Calculated properties

IrGaAl4 (I41/amd)
functional: PET-OMAD-S (machine-learned potential)
c44: 52.92 GPa
Hill-averaged Poisson ratio: 0.288
polycrystalline P-wave velocity: 5.086 km s⁻¹
transverse wave speed c_T in a polycrystalline solid: 2.773 km s⁻¹
Debye temperature Θ_D from the average sound velocity: 355.0 K